Computed values

At the B2GP-PLYP-D3(BJ)//ωB97X-D3(BJ) level, the gas-phase dissociative ionization e⁻ + BEtCl2 → BCl2⁺ + C2H5 + 2 e⁻ (remark: not checked against measurements) shows a thermodynamic energy threshold E_thr at 0 K of 11.61 eV.

According to PBE0-D3(BJ)//ωB97X-D3(BJ), the gas-phase dissociative ionization e⁻ + Mo(NtBu)2(OH) → Mo(NtBu)2⁺ + OH + 2 e⁻ (remark: not checked against measurements) has a thermodynamic energy threshold E_thr at 0 K of 10.86 eV.

According to B2GP-PLYP-D3(BJ)//ωB97X-D3(BJ), the dissociative attachment of a free electron to MoOBr (gas phase, products MoBr⁻ and O) (remark: not checked against measurements) has a thermodynamic energy threshold E_thr at 0 K of 5.15 eV.

According to PBE0-D3(BJ)//ωB97X-D3(BJ), the gas-phase dissociative ionization e⁻ + Hf(NMe2)3 → Hf(NMe2)2 + NMe2⁺ + 2 e⁻ (remark: not checked against measurements; a ground state's spin is unsure; the ion is taken intact, though it has a lower isomer) has a thermodynamic energy threshold E_thr at 0 K of 12.44 eV.

At the CCSD(T)//ωB97X-D3(BJ) level, dissociative electron attachment to gas-phase TaI5 yielding I⁻ and TaI4 (remark: not checked against measurements) shows a thermodynamic energy threshold E_thr at 0 K of -1.13 eV.

At the ωB97M-V//ωB97X-D3(BJ) level, the gas-phase electron-impact dissociative ionization AuCl(C2H4) + e⁻ → Cl⁺ + Au(C2H4) + 2e⁻ (remark: not checked against measurements) shows a thermodynamic energy threshold E_thr at 0 K of 17.50 eV.

At the r2SCAN-D4//ωB97X-D3(BJ) level, the gas-phase dissociative ionization e⁻ + Fe(CO)4(CNMe) → Fe(CO)4⁺ + CNMe + 2 e⁻ (CNMe: methyl isocyanide) (remark: the double hybrid and the other functionals disagree; a ground state's spin is unsure) shows a thermodynamic energy threshold E_thr at 0 K of 9.81 eV.

At the CCSD(T)//ωB97X-D3(BJ) level, gas-phase dissociative attachment (e + Mo(OH)2 → OH⁻ + Mo(OH)) (remark: not checked against measurements) shows a thermodynamic energy threshold E_thr at 0 K of 2.55 eV.

At the PBE0-D3(BJ)//ωB97X-D3(BJ) level, the gas-phase dissociative electron attachment e⁻ + Zr(MeCp)Me(OMe) → Zr(MeCp)Me + OCH3⁻ (remark: not checked against measurements) shows a thermodynamic energy threshold E_thr at 0 K of 3.52 eV.

At the B2GP-PLYP-D3(BJ)//ωB97X-D3(BJ) level, the gas-phase dissociative ionization e⁻ + ZnEt(SMe) → Zn(SMe) + C2H5⁺ + 2 e⁻ (remark: not checked against measurements) shows a thermodynamic energy threshold E_thr at 0 K of 10.86 eV.

At the r2SCAN-D4//ωB97X-D3(BJ) level, the gas-phase dissociative electron attachment e⁻ + Hf(OMe)4(CO) → Hf(OMe)3(CO) + OCH3⁻ (remark: not checked against measurements) shows a thermodynamic energy threshold E_thr at 0 K of 2.64 eV.

According to CCSD(T)//ωB97X-D3(BJ), the gas-phase dissociative ionization e⁻ + EtC≡CEt → CH3CHCCCH2CH3⁺ + H + 2 e⁻ (parent molecule: 3-hexyne) has a thermodynamic energy threshold E_thr at 0 K of 10.97 eV.